First-principles data

When potassium holmium thulium sulfide (K$_{3}$HoTm$_{2}$S$_{6}$) (No. 12) is calculated with r2SCAN+rVV10, the average QTAIM atomic volume of K is 20.4 Å3, the average QTAIM atomic volume of Ho is 15.2 Å3, the average QTAIM atomic volume of Tm is 14.4 Å3 and the average QTAIM atomic volume of S is 32.0 Å3.
We ran r2SCAN+rVV10 shifted to the HSE06 gap on sodium barium neptunium chloride (NaBaNpCl$_{6}$) (No. 163) and found that its refractive index at 589 nm (E ⊥ c) is 1.67 and its index of refraction along c at a wavelength of 589 nm is 1.66.
When C$_{12}$H$_{12}$O$_{6}$P$_{2}$Pb (No. 15) is calculated with HSE06, the theoretical smallest direct band-gap energy E$_{g}$,dir is 5.37 eV, the theoretical energy gap including spin-orbit interaction is 5.34 eV and the theoretical E$_{g}$^dir (with SOC) is 5.36 eV.
We ran r2SCAN+rVV10 on intermetallic K$_{2}$CaCdBi$_{2}$ (No. 72) and found that its theoretical E$_{g}$^dir (with SOC) is 0.51 eV.